Compound; System; Method; Remark; A_iso(¹⁷O) [MHz]; Oxygen-17 principal hyperfine parameter A of smallest magnitude [MHz]; ¹⁷O hyperfine tensor eigenvalue of second-largest magnitude [MHz]; ¹⁷O hyperfine tensor eigenvalue of greatest magnitude [MHz]
melt-quenched amorphous InGaZnO4 (quench rate 3 K/ps); "O atom (neighbours Ga at 1.87 Å (which has 4 O), Ga at 1.95 Å (5 O), In at 2.14 Å (5 O); 2.82 Å from the defect) at an O vacancy (charge +1; the missing O was bonded to 2 In and 1 Zn; nearest metals In at 2.0 Å, In at 2.1 Å, Zn at 2.1 Å, Ga at 2.9 Å and Zn at 3.4 Å)"; LAK on r2SCAN geometries; "not checked against measurements; a learned potential made the glass; this form is never the stable one in HSE06"; -87.0; -73.0; -74.0; -115
amorphous indium gallium oxide with an atomic In:Ga ratio of 1:2; "O atom (neighbours Ga at 1.89 Å (which has 3 O), Ga at 1.93 Å (4 O), Ga at 2.09 Å (5 O), In at 2.35 Å (6 O); 3.69 Å from the defect) at an O vacancy holding one H (charge 0; as H on metal; the missing O was bonded to 2 Ga; nearest metals Ga at 1.6 Å, Ga at 1.9 Å, Ga at 2.6 Å, In at 3.2 Å and Ga at 3.5 Å)"; r²SCAN; "not checked against measurements; a learned potential made the glass; it may ionize in a larger cell; this form is never the stable one in HSE06"; -61.5; -51.1; -51.3; -82.2